Computed values

## In3Sn4 (space group I4/mmm, No. 139), Si_{In} center (next to 8 In and 4 Sn), 1-in-15 replacement
AM05 results
remark: doubtful: it includes the strain energy of another functional's geometry
substitution energy: 0.82 eV

## (110) ordered Hf0.5Zr2.5Ru2 surface (space group P4/mmm, No. 123), t_film = 4.6 Å
TASK results
work function: 3.45 eV

## Sn2PtSe6 (space group C2/m, No. 12), Bi_{Se} center (next to 1 Pt and 2 Sn), 1-in-18 replacement
HSE06 hybrid DFT results
remark: doubtful: it includes the strain energy of another functional's geometry
substitution energy: 1.64 eV

## (110) TaTcIrAl surface (space group F-43m, No. 216), t_film = 6.5 Å
r2SCAN meta-GGA results
density of states within about 0.2 eV of the Fermi level: 0.681 states/eV per atom

## Mo2CoB2, (100)-oriented slab, ca. 11 Å thick
DFT (PBEsol) results
work function: 4.53 eV

## B7N4P3 (space group Imm2), C substituting for N (site 3 of 4), 12.5% C
WC results
calculated gap between filled and empty levels: 0.000 eV

## Mn3Cr5Co (space group Imm2, No. 44)
r2SCAN meta-GGA results
remark: doubtful
volume: 12.9 Å³ per atom

## U2Ru2Sn (space group P4/mbm, No. 127), Pb_{Sn} center, 1-in-6 replacement
DFT (PBEsol) results
substitution energy: 0.82 eV

## (110) TaCuZn2 surface (space group P4mm, No. 99), t_film = 7.9 Å
mBEEF results
work function: 4.44 eV

## (100) Rb2MgHF3 surface (space group Immm, No. 71), t_film = 8.1 Å
HISS+SOC results
remark: doubtful: it includes the strain energy of another functional's geometry
surface energy: 0.34 J/m²

## MgMnPt2 (space group P4/mmm), Zn substituting for Mn, 1 in 8
DFT (PBEsol) results
remark: not the ground state
lattice constant a: 4.094 Å
lattice constant c: 3.524 Å
mean distance from the doped site to its 12 nearest neighbours: 2.764 Å
change in volume per atom: -0.243 %

## ordered Ba0.75Ca0.25Se (space group Cmmm, No. 65), Sb_{Se} center (next to 5 Ba and 1 Ca), 1-in-16 replacement
evGW0@r2SCAN results
remark: doubtful
calculated widest gap near the Fermi level: 1.210 eV